Simulation summary

bare Mo(110), Cl atom (bonded to Al, and to 2 Mo of the surface) of intact adsorbed AlMeCl2, coverage 0.89 per nm²
functional: r2SCAN+rVV10
remark: at best metastable, as a reacted form is lower
chlorine–aluminum bond length: 2.45 Å
shortest Cl–Mo_surf bond distance: 2.57 Å
maximum bond length r_max(Cl–Mo_surf): 2.66 Å
z − z(top heavy atom of the adsorbate-free surface): 2.3 Å

OH-terminated AlN(0001) with H₂O replacing OH on one in four of the top Al atoms, Cl atom (bonded to Al; accepting an H bond from O; one of 3 alike) of intact adsorbed AlCl3, coverage 1.00 per nm²
functional: r2SCAN+rVV10
remark: the slab has an unscreened polarization field; the surface is metastable, as it has a lower form; a bond of the surface opens
chlorine–aluminum bond length: 2.30 Å
H···acceptor distance of the hydrogen bond accepted from O: 1.89 Å
z − z(top heavy atom of the adsorbate-free surface): 2.3 Å